Calculated properties

## tantalum molybdenum carbide TaMoC₂ (P6̄m2, #187), strained +4.5% in shear between [0001] and [112̄0]
HSE06 results
density of states within about 0.2 eV of the Fermi energy: 0.368 states/eV per atom
mean Fermi velocity ⟨v_F⟩: 4.972 10⁵ m/s

## LiGaSTe (P3m1, #156)
r2SCAN+D3(BJ) results
cell volume per atom: 22.2 Å³ per atom